Computed values

zinc-blende-type AlN alloyed with Zn and Hf at cation fractions of 12.5% and 12.5%, respectively, stress-free, one quasi-random Al36Zn6Hf6N48 cell / r2SCAN+rVV10 / effective coordination number around N: 3.9 / d_mean(N), bond length: 1.924 Å
wurtzite Al0.75Sc0.25N in which Mg replaces 6.25% of the cations and 2.08% of the N sites are left vacant for charge compensation, stress-free, one quasi-random Al33Sc12Mg3N47 cell / r2SCAN+rVV10 / effective coordination number around N: 3.8 / d_mean(N), bond length: 1.934 Å
zinc blende Ga0.75Sc0.25N doped with 12.5% La on the cation sites, stress-free, one quasi-random Ga30Sc12La6N48 cell / r2SCAN+rVV10 / effective coordination number around N: 3.7 / d_mean(N), bond length: 2.013 Å
zinc blende Al0.83Sc0.17N doped with 16.7% Gd on the cation sites, stress-free, one quasi-random Al32Sc8Gd8N48 cell / r2SCAN+rVV10 / effective coordination number around N: 3.6 / d_mean(N), bond length: 1.963 Å
planar-constrained hexagonal h-Ga0.75Sc0.25N with 8.33% of the cations replaced by Gd, stress-free, one quasi-random Ga32Sc12Gd4N48 cell / r2SCAN+rVV10 / effective coordination number around N: 3.9 / d_mean(N), bond length: 2.039 Å
rock salt AlN with Ca on 8.33% of the cation sites and Hf on 8.33% of the cation sites, stress-free, one quasi-random Al40Ca4Hf4N48 cell / r2SCAN+rVV10 / effective coordination number around N: 5.6 / d_mean(N), bond length: 2.066 Å
Be-doped zincblende Al0.75Sc0.25N (6.25% cation substitution) with charge-compensating vacancies on 2.08% of the N sites, stress-free, one quasi-random Al33Sc12Be3N47 cell / r2SCAN+rVV10 / effective coordination number around N: 3.8 / d_mean(N), bond length: 1.914 Å
wurtzite Al0.67Sc0.33N doped with 16.7% Y on the cation sites, (0001) film at -3% biaxial strain, one quasi-random Al24Sc16Y8N48 cell / r2SCAN+rVV10 / effective coordination number around N: 3.6 / d_mean(N), bond length: 1.973 Å
layered hexagonal (held flat) Al0.75Sc0.25N with Y on 8.33% of the cation sites, stress-free, one quasi-random Al32Sc12Y4N48 cell / r2SCAN+rVV10 / effective coordination number around N: 4.4 / d_mean(N), bond length: 2.019 Å
Sr and Si co-doped wurtzite AlN (12.5% and 12.5% of cation sites, respectively), stress-free, one quasi-random Al36Sr6Si6N48 cell / r2SCAN+rVV10 / effective coordination number around N: 3.4 / d_mean(N), bond length: 1.877 Å
Ca and Ta co-doped wurtzite GaN (4.17% and 2.08% of cation sites, respectively), stress-free, one quasi-random Ga45Ca2TaN48 cell / r2SCAN+rVV10 / effective coordination number around N: 3.9 / d_mean(N), bond length: 1.951 Å
AlN with dual cation substitution by Zn (33.3%) and Ta (16.7%) in the layered-hexagonal (h-BN-type) phase, layers held planar, stress-free, one quasi-random Al24Zn16Ta8N48 cell / r2SCAN+rVV10 / effective coordination number around N: 4.2 / d_mean(N), bond length: 1.988 Å